Calculated properties

substitutional Al on the Sc sublattice at the Σ3 (112)/[1-10] STGB in L1_2 Al$_3$Sc, substituting on the most compressed Sc site, one antisite atom per 1.64 nm² by DFT-r2SCAN (remark: not checked against measurements) -> solute binding energy relative to a substitutional site in bulk Al$_3$Sc, negative if bound -0.63 eV